Calculated properties

CsCl-type RhMg in Pm-3m / DFT-PBE (remark: without LO-TO splitting) / highest zone-center phonon 273 cm⁻¹
CuAuLi4Sb2 in R3m, +2% biaxial strain in the (0001) plane / PET-OMat-S (machine-learned potential) (remark: without LO-TO splitting) / highest zone-center phonon 364 cm⁻¹
HfSi in Cmmm / DFT-PBEsol (remark: without LO-TO splitting) / highest zone-center phonon 318 cm⁻¹
SnSrSc2O6 in R3 / MACE-MPA-0 (machine-learned potential) (remark: without LO-TO splitting) / highest zone-center phonon 637 cm⁻¹
ZrTiS4 in P-3m1, +3% biaxial strain in the (0001) plane, other dimensions held / SevenNet-0+D3(BJ) (machine-learned potential) (remark: without LO-TO splitting) / highest zone-center phonon 326 cm⁻¹
WMoS4, sheet, -2% biaxial strain in its plane / DFT-PBE (remark: without LO-TO splitting) / highest zone-center phonon 456 cm⁻¹
Zn2PBr in P-6m2 / DFT (LDA) (remark: without LO-TO splitting) / highest zone-center phonon 203 cm⁻¹
AgKB2H8 in P3m1 / PET-MAD-S 1.6 (machine-learned potential) (remark: without LO-TO splitting) / highest zone-center phonon 2530 cm⁻¹